Computed values

At the r2SCAN shifted to the HSE06 gap+SOC level, Mo2WSe6 (P-6m2, #187) shows a zero-frequency electronic refractive index of 3.48, an electronic part of the relative permittivity (εel) of 12.1, a refractive index n (λ = 589 nm) of 4.23, a birefringence Δn at long wavelengths of 0.763, a birefringence Δn at 589 nm of 1.406 and an optical absorption edge at 1 μm⁻¹ (direct transitions only) of 1.70 eV.

At the r2SCAN+U shifted to the HSE06 gap level, CrTa3P6O24 (R3, #146) shows a zero-frequency electronic refractive index of 1.72, an electronic part of the relative permittivity (εel) of 2.95, a refractive index n (λ = 589 nm) of 1.75, a birefringence Δn at long wavelengths of 0.008, a birefringence Δn at 589 nm of 0.009 and a νd of 37.

According to r2SCAN+rVV10 shifted to the HSE06 gap, PaHgTl2I6 (R3, #146) has a zero-frequency electronic refractive index of 1.99, an electronic part of the relative permittivity (εel) of 3.96, a refractive index n (λ = 589 nm) of 2.05, a birefringence Δn at long wavelengths of 0.053, a birefringence Δn at 589 nm of 0.062 and a νd of 22.

At the r2SCAN+rVV10 shifted to the HSE06 gap level, RbCsGeSeS2 (C2/m, #12) shows a zero-frequency electronic refractive index of 1.98, an electronic part of the relative permittivity (εel) of 3.92, a refractive index n (λ = 589 nm) of 2.05, a birefringence Δn at long wavelengths of 0.143, a birefringence Δn at 589 nm of 0.173 and a νd of 18.

According to r2SCAN+rVV10 shifted to the HSE06 gap, Tm2PrRb3Te6 (C2/m, #12) has a zero-frequency electronic refractive index of 2.47, an electronic part of the relative permittivity (εel) of 6.09, a refractive index n (λ = 589 nm) of 2.76, a birefringence Δn at long wavelengths of 0.157, a birefringence Δn at 589 nm of 0.284 and an optical absorption edge at 1 μm⁻¹ (direct transitions only) of 2.82 eV.

According to r2SCAN+rVV10 shifted to the HSE06 gap, C17H17N3O2 (Pc, #7) has a zero-frequency electronic refractive index of 1.84, an electronic part of the relative permittivity (εel) of 3.37, a refractive index n (λ = 589 nm) of 1.92, a birefringence Δn at long wavelengths of 0.289, a birefringence Δn at 589 nm of 0.387 and a νd of 12.

At the r2SCAN+rVV10 shifted to the HSE06 gap level, Ba5P2O2 (Ima2, #46) shows a zero-frequency electronic refractive index of 2.49, an electronic part of the relative permittivity (εel) of 6.20, a refractive index n (λ = 589 nm) of 3.01, a birefringence Δn at long wavelengths of 0.063, a birefringence Δn at 589 nm of 0.118 and an optical absorption edge at 1 μm⁻¹ (direct transitions only) of 1.96 eV.

At the r2SCAN+rVV10 shifted to the HSE06 gap level, antimonyl bromide (C2/m, #12) shows a zero-frequency electronic refractive index of 2.20, an electronic part of the relative permittivity (εel) of 4.85, a refractive index n (λ = 589 nm) of 2.32, a birefringence Δn at long wavelengths of 0.362, a birefringence Δn at 589 nm of 0.474 and a νd of 13.